Calculated properties

La5AuIn2 [Pbam] was studied in DFT-r2SCAN, where its 400–700 nm absorption cross section per volume of a sphere in water in the small-particle limit equals 22 μm²/μm³ and its 700–1350 nm absorption cross section per volume of a sphere in water in the small-particle limit equals 4.8 μm²/μm³.
LaPtAgSn₂ [P4/nmm] was studied in DFT-r2SCAN, where its 400–700 nm absorption cross section per volume of a sphere in water in the small-particle limit equals 18 μm²/μm³ and its 700–1350 nm absorption cross section per volume of a sphere in water in the small-particle limit equals 8.0 μm²/μm³.
CaAuZn [Pnma] was studied in DFT-r2SCAN, where its 400–700 nm absorption cross section per volume of a sphere in water in the small-particle limit equals 21 μm²/μm³ and its 700–1350 nm absorption cross section per volume of a sphere in water in the small-particle limit equals 6.6 μm²/μm³.
Ca₂IrB [R3m] was studied in r²SCAN+rVV10, where its 400–700 nm absorption cross section per volume of a sphere in water in the small-particle limit equals 21 μm²/μm³ and its 700–1350 nm absorption cross section per volume of a sphere in water in the small-particle limit equals 10 μm²/μm³.
SrZrPd₂Sb₂ [P-3m1] was studied in DFT-r2SCAN, where its 400–700 nm absorption cross section per volume of a sphere in water in the small-particle limit equals 11 μm²/μm³ and its 700–1350 nm absorption cross section per volume of a sphere in water in the small-particle limit equals 4.2 μm²/μm³.
ScNi₅As [P4/mmm] was studied in DFT-r2SCAN, where its 400–700 nm absorption cross section per volume of a sphere in water in the small-particle limit equals 14 μm²/μm³ and its 700–1350 nm absorption cross section per volume of a sphere in water in the small-particle limit equals 2.7 μm²/μm³.
Mn₂Am₂O₇ [Fd-3m] was studied in r²SCAN+U, where its 400–700 nm absorption cross section per volume of a sphere in water in the small-particle limit equals 10 μm²/μm³ and its 700–1350 nm absorption cross section per volume of a sphere in water in the small-particle limit equals 16 μm²/μm³.
LaPd₄Ge [Cmmm] was studied in DFT-r2SCAN, where its 400–700 nm absorption cross section per volume of a sphere in water in the small-particle limit equals 20 μm²/μm³ and its 700–1350 nm absorption cross section per volume of a sphere in water in the small-particle limit equals 4.8 μm²/μm³.
Mo₅B₃ [I4/mcm] was studied in DFT-r2SCAN, where its 400–700 nm absorption cross section per volume of a sphere in water in the small-particle limit equals 14 μm²/μm³ and its 700–1350 nm absorption cross section per volume of a sphere in water in the small-particle limit equals 3.5 μm²/μm³.
Within DFT-r2SCAN, VCrMn₂ [P4/mmm] is found to have a 400–700 nm absorption cross section per volume of a sphere in water in the small-particle limit of 12 μm²/μm³ and a 700–1350 nm absorption cross section per volume of a sphere in water in the small-particle limit of 6.7 μm²/μm³.
Ba₂Zn₃In₅ [P-4m2] was studied in DFT-r2SCAN, where its 400–700 nm absorption cross section per volume of a sphere in water in the small-particle limit equals 14 μm²/μm³ and its 700–1350 nm absorption cross section per volume of a sphere in water in the small-particle limit equals 5.8 μm²/μm³.
Within DFT-r2SCAN, Y₂Zn₃Ge [Pmm2] is found to have a 400–700 nm absorption cross section per volume of a sphere in water in the small-particle limit of 22 μm²/μm³ and a 700–1350 nm absorption cross section per volume of a sphere in water in the small-particle limit of 8.1 μm²/μm³.
Within DFT-r2SCAN, ScOs₃B₄ [Cmcm] is found to have a 400–700 nm absorption cross section per volume of a sphere in water in the small-particle limit of 6.6 μm²/μm³ and a 700–1350 nm absorption cross section per volume of a sphere in water in the small-particle limit of 2.1 μm²/μm³.
SrCu₄AsP₂ [P4/mmm] was studied in DFT-r2SCAN, where its 400–700 nm absorption cross section per volume of a sphere in water in the small-particle limit equals 11 μm²/μm³ and its 700–1350 nm absorption cross section per volume of a sphere in water in the small-particle limit equals 11 μm²/μm³.
NbVCoPt [Pmmm] was studied in DFT-r2SCAN, where its 400–700 nm absorption cross section per volume of a sphere in water in the small-particle limit equals 10 μm²/μm³ and its 700–1350 nm absorption cross section per volume of a sphere in water in the small-particle limit equals 3.5 μm²/μm³.
Within DFT-r2SCAN, YScHf2P4 [P2/m] is found to have a 400–700 nm absorption cross section per volume of a sphere in water in the small-particle limit of 14 μm²/μm³ and a 700–1350 nm absorption cross section per volume of a sphere in water in the small-particle limit of 14 μm²/μm³.
CaAg2Ge [P4/nmm] was studied in DFT-r2SCAN, where its 400–700 nm absorption cross section per volume of a sphere in water in the small-particle limit equals 16 μm²/μm³ and its 700–1350 nm absorption cross section per volume of a sphere in water in the small-particle limit equals 2.2 μm²/μm³.
Ca₂Au₂Sn₃ [C2/m] was studied in DFT-r2SCAN, where its 400–700 nm absorption cross section per volume of a sphere in water in the small-particle limit equals 17 μm²/μm³ and its 700–1350 nm absorption cross section per volume of a sphere in water in the small-particle limit equals 5.1 μm²/μm³.
CaNiSn₂ [P2₁/m] was studied in DFT-r2SCAN, where its 400–700 nm absorption cross section per volume of a sphere in water in the small-particle limit equals 17 μm²/μm³ and its 700–1350 nm absorption cross section per volume of a sphere in water in the small-particle limit equals 8.8 μm²/μm³.
Cu₅Ge [R32] was studied in DFT-r2SCAN, where its 400–700 nm absorption cross section per volume of a sphere in water in the small-particle limit equals 20 μm²/μm³ and its 700–1350 nm absorption cross section per volume of a sphere in water in the small-particle limit equals 2.5 μm²/μm³.
Within r²SCAN+rVV10, In₂AlSe₄ [I-42m] is found to have a 400–700 nm absorption cross section per volume of a sphere in water in the small-particle limit of 5.7 μm²/μm³ and a 700–1350 nm absorption cross section per volume of a sphere in water in the small-particle limit of 12 μm²/μm³.
NiAuAl₄ [P4/mmm] was studied in DFT-r2SCAN, where its 400–700 nm absorption cross section per volume of a sphere in water in the small-particle limit equals 23 μm²/μm³ and its 700–1350 nm absorption cross section per volume of a sphere in water in the small-particle limit equals 2.4 μm²/μm³.
Within DFT-r2SCAN, V₄CAs₂N [P-3m1] is found to have a 400–700 nm absorption cross section per volume of a sphere in water in the small-particle limit of 14 μm²/μm³ and a 700–1350 nm absorption cross section per volume of a sphere in water in the small-particle limit of 4.3 μm²/μm³.
Within DFT-r2SCAN, Ag3Zn2 [C2/c] is found to have a 400–700 nm absorption cross section per volume of a sphere in water in the small-particle limit of 21 μm²/μm³ and a 700–1350 nm absorption cross section per volume of a sphere in water in the small-particle limit of 1.5 μm²/μm³.
Within DFT-r2SCAN, TbAg₂Si₂ [I4/mmm] is found to have a 400–700 nm absorption cross section per volume of a sphere in water in the small-particle limit of 16 μm²/μm³ and a 700–1350 nm absorption cross section per volume of a sphere in water in the small-particle limit of 6.9 μm²/μm³.
Within DFT-r2SCAN, Heusler MgPd₂Sb is found to have a 400–700 nm absorption cross section per volume of a sphere in water in the small-particle limit of 15 μm²/μm³ and a 700–1350 nm absorption cross section per volume of a sphere in water in the small-particle limit of 11 μm²/μm³.
Within DFT-r2SCAN, FeNiCu [Imm2] is found to have a 400–700 nm absorption cross section per volume of a sphere in water in the small-particle limit of 14 μm²/μm³ and a 700–1350 nm absorption cross section per volume of a sphere in water in the small-particle limit of 5.5 μm²/μm³.
Within DFT-r2SCAN, TiIr₅Al₄ [P4/mmm] is found to have a 400–700 nm absorption cross section per volume of a sphere in water in the small-particle limit of 14 μm²/μm³ and a 700–1350 nm absorption cross section per volume of a sphere in water in the small-particle limit of 6.2 μm²/μm³.
Ru₂GaAs [P4/mmm] was studied in DFT-r2SCAN, where its 400–700 nm absorption cross section per volume of a sphere in water in the small-particle limit equals 9.5 μm²/μm³ and its 700–1350 nm absorption cross section per volume of a sphere in water in the small-particle limit equals 7.6 μm²/μm³.
Within r²SCAN+rVV10, Zn2SnTe4 [P-42m] is found to have a 400–700 nm absorption cross section per volume of a sphere in water in the small-particle limit of 5.4 μm²/μm³ and a 700–1350 nm absorption cross section per volume of a sphere in water in the small-particle limit of 1.8 μm²/μm³.
Within DFT-r2SCAN, LaYNi₄ [F-43m] is found to have a 400–700 nm absorption cross section per volume of a sphere in water in the small-particle limit of 13 μm²/μm³ and a 700–1350 nm absorption cross section per volume of a sphere in water in the small-particle limit of 4.3 μm²/μm³.
YbPdIn₂ [Cmcm] was studied in DFT-r2SCAN, where its 400–700 nm absorption cross section per volume of a sphere in water in the small-particle limit equals 18 μm²/μm³ and its 700–1350 nm absorption cross section per volume of a sphere in water in the small-particle limit equals 5.6 μm²/μm³.